DFT results

zinc blende GaN doped with 41.7% Gd on the cation sites, fully relaxed, single Ga<sub>28</sub>Gd<sub>20</sub>N<sub>48</sub> SQS; r2SCAN+rVV10 (remark: not checked against measurements); a: 4.821 Å
gaseous InCl3(PMe3), name: trichloro(trimethylphosphine)indium; ωB97M-V//ωB97X-D3(BJ) (remark: not checked against measurements); vertical ionization energy: 9.96 eV; adiabatic ionization potential (cation consists of loosely bound fragments): 8.86 eV; adiabatic electron affinity (AEA): 1.33 eV; VDE (anion): 2.71 eV
the gas-phase reaction Al(CH3CH(CH3)O)(CH3)2 + HOSiH2OSiH2OH → Al(OSiH2OSiH2OH)(CH3)2 + CH3CH(CH3)OH, path: proton relay through the neighboring OH; second reactant: a molecular model of a pair of neighbouring silanols; surface modeled: silica; PW6B95-D3(BJ)//ωB97X-D3(BJ) (remark: not checked against measurements; the saddle lies below the separated products; the direct proton transfer may be lower); enthalpic barrier at 298 K from infinitely separated reactants along the singlet reaction path: -101.2 kJ/mol
gas-phase reaction Ru(C2H5)Cp(CO) + C6H5OH → RuH(OC6H5)(C2H5)Cp(CO), second reactant: a molecular model of a phenolic hydroxyl; surface modeled: an oxidised carbon mask, or a resist; ωB97X-D3(BJ) (remark: a species has a lower, rearranged form); d(H–O) of the broken bond in the product: 2.28 Å; Mayer's bond order for the ruptured hydrogen-oxygen bond in the reaction product: 0.02; newly formed Ru–H bond distance in the product: 1.58 Å; Mayer bond order (MBO) of the newly formed Ru–H bond in the product: 0.78; newly formed Ru–O bond distance in the product: 2.03 Å; Mayer bond order (MBO) of the newly formed Ru–O bond in the product: 0.58
B3 AlAs, Ta atom occupying an Al lattice site, uncharged, 2 unpaired e⁻; r2SCAN; distance between Ta and its 4 nearest As neighbours: 2.53 Å; spring constant along the Ta–As axis for each of the 4 nearest As atoms: 8.7 eV/Å²
amorphous In-Ga-Zn oxide (In:Ga:Zn = 1:3:6), O atom (of a hydroxyl; neighbours Ga at 1.85 Å (which has 5 O), Ga at 2.04 Å (5 O); H at 0.982 Å; 0.98 Å from the defect) at interstitial H (charge +1; as a hydroxyl; nearest metals Zn at 2.4 Å, Ga at 2.4 Å, Ga at 2.5 Å, Ga at 2.5 Å and Zn at 2.6 Å); LAK with a full core hole on r2SCAN geometries (remark: such values missed their lab check; a learned potential made the glass; includes a lasting rearrangement of the glass); O K-edge onset energy relative to that of the same atom in the defect-free cell: 2.30 eV; O K-edge NEXAFS centroid shift referenced to the same atom without the defect: 0.98 eV
amorphous InGaZnO<sub>4</sub> with a low mass density of 4.75 g cm⁻³, H on metal at an O vacancy holding two H (charge +2); HSE06 on r2SCAN geometries (remark: such values missed their lab check, which had only other elements; a learned potential made the glass; some sites include a lasting rearrangement of the glass); absolute ²H quadrupole coupling constant C_Q, averaged over 8 sites: 0.066 MHz; ²H nuclear quadrupole coupling constant C_Q (absolute value, minimum over 8 sites): 0.039 MHz; highest absolute value of C_Q(²H) across 8 sites: 0.084 MHz; spread (1 s.d.) in the absolute value of the nuclear quadrupole coupling constant C_Q of ²H among 8 sites: 0.016 MHz
protonic defect bonded to O at the (010) 180° domain wall of ferroelectric orthorhombic HfO<sub>2</sub> (space group Pca2₁), tetragonal mode preserved across the wall, polar layers in registry, charge state +1, defect at (0.25, 0.75, 0.25) in the nonpolar parent cell, 3-fold coordinated O site, one defect per 53 Å² of wall; PBEsol on r2SCAN+rVV10 geometries (remark: not checked against measurements; the proton changes its anion as the wall passes; uncorrected for its images' field, which can attract the wall); absolute difference in defect energy between the two domains: 0.008 eV
Cp adsorbed on Si-terminated CoSi2(111) precovered with 2.0 Co(Cp) per nm², simulation cell of 1.49 nm² in the surface plane; rev-vdW-DF2 (remark: this method missed its lab check on clean surfaces; the clean surface's cell may differ in width); ΔΔE_ads vs. clean surface (positive = weaker binding): 0.36 eV
Al12 Mo1 (Im-3, #204); rev-vdW-DF2; heat of formation at 298 K from harmonic phonons: -0.121 eV/atom
Sb substituting for Si at the coincidence interface of C54 TiSi2(001) with Si-terminated 3C-SiC(111), one solute atom in 0.59 nm², cells matched 3:7 at the surfaces, in-plane twist 10.7°, SiC strains 1.6% and 1%, abc setting ordered shortest to longest; r2SCAN (remark: not checked against measurements; an idealized interface, with no sites tried inside the SiC); free-surface segregation energy from a substitutional site in bulk TiSi<sub>2</sub> (negative if bound), solute on the TiSi<sub>2</sub> fracture surface: -1.61 eV
gas-phase reaction SiH3N(C(CH3)(NCH(CH3)2))(CH(CH3)2) → SiHN(C(CH3)(NCH(CH3)2))(CH(CH3)2) + H2; rev-vdW-DF2//PBE0-D3(BJ) (remark: the same calculation in ωB97M-V missed its lab check on main-group barriers); activation enthalpy ΔH‡ at 298 K, one step: 196.4 kJ/mol
an isolated pair of neutral F and Ru atoms, lowest electronic state found, head-on collision, by centre-of-mass energy; scalar-relativistic PBE0 (remark: not checked against measurements); r<sub>min</sub> at 1 eV: 1.421 Å; r<sub>min</sub> at 3 eV: 1.369 Å; r<sub>min</sub> at 10 eV: 1.252 Å; r<sub>min</sub> at 30 eV: 1.083 Å; r<sub>min</sub> at 100 eV: 0.854 Å; r<sub>min</sub> at 300 eV: 0.657 Å
GaN (P63mc) with Si on 2.08% of the Ga sites (9.2×10²⁰ cm⁻³), periodic array of neutral dopants, at the undoped r2SCAN lattice, no spin-orbit coupling; LAK on r2SCAN geometries (remark: not checked against measurements); dopant-induced VB edge shift (host-core reference): -0.042 eV; band-unfolding weight of the VBM state: 95 %; silicon character of the valence band edge: 0.2 %; ΔE<sub>C</sub> on doping (host-core aligned): -0.050 eV; conduction-band-edge spectral weight after doping: 100 %; silicon character of the conduction band edge: 0.6 %
near-interface regular oxygen atom, a-Al<sub>2</sub>O<sub>3</sub> on a-In<sub>3</sub>GaZn<sub>2</sub>O<sub>8</sub>, 2.1 Å into the amorphous Al2O3 from interface 2, total charge +1, reaction: O-H → H on another O, sought towards the channel's middle; r2SCAN (remark: one path at one site in one model; not checked against measurements); E<sub>TS</sub> − E<sub>IS</sub>: 0.79 eV; barrier height for the reverse reaction: 0.28 eV; ΔE<sub>rxn</sub>: 0.51 eV
Ba5 Ga5 Sn1 (P-6m2, #187), r²SCAN geometry; LAK + Boltzmann transport with a constant relaxation time (remark: the same calculation in r2SCAN missed its lab check on Hall coefficients for a constant mean free path; may not be converged); weak-field ordinary Hall coefficient at 295 K with the magnetic field along the a axis: 8.16 ×10⁻¹⁰ m³/C; R<sub>H</sub> (ordinary, B → 0, B ∥ c, T = 295 K, negative if electron-like): -10.1 ×10⁻¹⁰ m³/C; ordinary Hall effect (OHE) coefficient averaged over orientations at 295 K (weak field, negative for electrons): 2.07 ×10⁻¹⁰ m³/C
isolated slab with 2 metal-atom layers built from bulk antipolar Pbca ZrO<sub>2</sub> in the (211) orientation, pristine surface, indexed using lattice parameters 10.1, 5.3 and 5.1 Å; r2SCAN+rVV10 (remark: not checked against measurements; it may have no barrier to the lower form; only metastable); diagonal component of the surface stress tensor along the 7.32 Å cell edge (tension positive): 3.71 N/m; in-plane surface stress normal to the 7.32 Å lattice vector (positive = tensile): 3.52 N/m; magnitude of the surface shear stress along the 7.32 Å cell edge: 0.20 N/m
ruthenium interstitial in amorphous HfO<sub>2</sub>, defect charge +2, energetically preferred site of each cell, arithmetic mean over cells; r2SCAN (remark: a learned potential made the glass); Bader charge on the Ru atom: 1.09 e; total spin magnetic moment: 0 μ_B
isolated system of one neutral chromium atom and one neutral nickel atom, unrestricted formalism, lowest electronic state obtained; scalar-relativistic r2SCAN; net number of unpaired spins at a separation of 0.25 Å: 4; net number of unpaired spins at a separation of 0.3 Å: 2; net number of unpaired spins at a separation of 0.35 Å: 2; net number of unpaired spins at a separation of 0.4 Å: 2; net number of unpaired spins at a separation of 0.45 Å: 0.00; net number of unpaired spins at a separation of 0.5 Å: 0.00
adsorbate-free Cu(111) surface, ordered monolayer of the thiol C12H26S (R-SH → RS* + ½ H2, R = dodecyl), areal density 5.21 nm⁻², 2-molecule supercell; r2SCAN+rVV10 on rev-vdW-DF2 geometries (remark: not checked against measurements; without the metal adatoms that real thiolates bind); SAM formation energy per molecule vs the unfunctionalized surface and gas-phase precursor (negative if exothermic): -2.32 eV
electron attachment to an isolated SbH<sub>2</sub>(NH<sub>2</sub>) molecule with dissociation into neutral SbH<sub>2</sub> and the NH<sub>2</sub>⁻ anion; ωB97M-V//ωB97X-D3(BJ) (remark: not checked against measurements); E<sub>th</sub> (thermochemical, 0 K): 1.86 eV
gas-phase reaction Al(CH3CH(CH2)CH3)I2 → AlHI2 + CH3C(CH2)CH3; transition-state theory on ωB97M-V//PBE0-D3(BJ) with Lindemann falloff (remark: this method missed its lab check on main-group rates; the saddle lies below the separated products); log10 of the rate coefficient in s⁻¹ at 300 °C with N<sub>2</sub> as bath gas at 100 Pa: 2.1
Al1 C1 Ti2 (P6<sub>3</sub>/mmc, #194), B hopping between interstitial positions; r2SCAN (remark: not checked against measurements); classical energy barrier to three-dimensional migration (no ZPE): 3.07 eV; E<sub>m</sub> (3D diffusion, with ZPE): 3.09 eV
single Cu interstitial in silicon-rich amorphous SiN:H with 13% H content, defect charge 0, energetically preferred site of each cell, arithmetic mean over cells; r2SCAN (remark: this method missed its lab check; the glass is a bond-switching model; the guest binds to a flaw of the glass in some cells); distance from Cu to its nearest neighbor: 2.08 Å